Simulation summary

freestanding HfO2 membrane with (111) faces and 8 cation layers, derived from the polar oIII polymorph (Pca2_1), polar axis ∥ c, double-sided H2O adsorption at 4 per 45 Å² per face by LDA on r²SCAN+rVV10 geometries (remark: not checked against measurements) -> ΔE_bulk of the parent phase relative to the m-phase (P21/c) 48.6 meV per cation
a free-standing (001) film of 6 cation layers cut from polar orthorhombic (Pca21) ZrO2, polar axis c, with 1 HCl taken up on each face per 27 Å² cell, faces named by its polarization as cut by LDA on r²SCAN+rVV10 geometries (remark: not checked against measurements) -> ΔE_bulk of the parent phase relative to the m-phase (P21/c) 40.1 meV per cation
slab model of the tetragonal Hf0.5Zr0.5O2 (110) surface (P42/nmc, free-standing, 8 cation layers), indices based on a 3.6 × 3.6 × 5.2 Å unit cell, alternating Hf/Zr layers, 2 substitution(s) of 2 F for one O per 26 Å² on each side by HSE06 on r²SCAN+rVV10 geometries (remark: not checked against measurements) -> ΔE_bulk of the parent phase relative to the m-phase (P21/c) 124.8 meV per cation